Computed values

MGGAC gives HfOsIrAl (space group F-43m) (remark: doubtful) an average electron effective mass of 0.46 m₀.
HISS gives orthorhombic LaAuS$_2$ (space group No. 51) an average electron effective mass of 0.43 m₀.
optB88-vdW gives rhombohedral Sn$_2$Ge$_3$SeTe$_4$ (space group No. 160) an average electron effective mass of 0.37 m₀.
TASK gives orthorhombic Rb$_2$CuBi (space group No. 63) an average electron effective mass of 0.27 m₀.
DFT-PBEsol gives tetragonal MgCd$_2$HgS$_4$ (space group No. 121) an average electron effective mass of 0.14 m₀.
WC gives Tl2LiYI6 (space group Fm-3m) (remark: doubtful) an average electron effective mass of 0.38 m₀.
DFT-PBEsol predicts that rhombohedral CoIr$_3$Sb$_4$Te$_4$ (space group No. 146) (remark: doubtful) has an average electron effective mass of 1.23 m₀.
MS-PBEl gives cubic LiVOsSn (space group No. 216) (remark: doubtful) an average electron effective mass of 0.68 m₀.
DFT-r2SCAN gives trigonal Sn$_6$SSe$_4$Te (space group No. 156) (remark: doubtful: the gap is so narrow that the bands may be inverted) an average electron effective mass of 0.14 m₀.
r2SCAN+D3(BJ) gives GaAl4P4N (space group P1) (remark: doubtful) an average electron effective mass of 0.32 m₀.
DFT-PBEsol gives rhombohedral ZnHfN$_2$ (space group No. 166) an average electron effective mass of 0.57 m₀.
DFT (LDA) predicts that rhombohedral LuH$_2$Br (space group No. 166) has an average electron effective mass of 0.53 m₀.